When a sheet of Pt2Se3Te (P21/m) (1 layer) is calculated with r2SCAN+D3(BJ), the ionisation energy is 5.4 eV. When Cu1 S2 Sr1 (Cmcm, orthorhombic) is calculated with r2SCAN, the unit cell dimension a is 4.149 Å, the lattice parameter b is 19.40 Å, the lattice parameter c is 4.582 Å, the density is 3.877 g cm⁻³, the avg. NN distance rNN is 2.417 Å and the minimum nearest-neighbour distance is 2.220 Å. When a (101)-oriented surface of ordered NbW0.2Mo0.8 (P4/mmm, tetragonal) (9.4 Å thick film) is calculated with rev-vdW-DF2 (remark: doubtful: it includes the strain energy of another functional's geometry), the γ_surf is 3.4 J/m^2. When a (110)-oriented surface of Ag1 Ca5 Pd4 (P4/mmm, tetragonal) (5.0 Å thick film) is calculated with PBEsol, the electron work function is 2.8 eV. When As3 B4 Ga1 P1 Sb1 (P1, triclinic) is calculated with PET-OMAD-S (machine-learned potential), the longitudinal acoustic velocity (polycrystalline average) is 6.561 km/s, the aggregate shear-wave velocity VS is 3.981 km/s and the θD from elastic constants is 526.1 K. We ran r2SCAN on a (110)-oriented surface of Bi1 Fe1 O4 (I41md, tetragonal) (9.7 Å thick film) and found that its largest single-site spin moment (m_max) is 2.868 μ_B. When a (110)-oriented surface of Sr1 Tl1 (Pm-3m, cubic) (17.0 Å thick film) is calculated with PBEsol+D3(BJ), the electronic density of states near the Fermi level (within about 0.2 eV) is 0.700 states/eV per atom. When Mg3Ga13 (Amm2) is calculated with r2SCAN, the unit cell dimension a is 8.008 Å, the lattice parameter b is 8.506 Å and the lattice parameter c is 8.449 Å.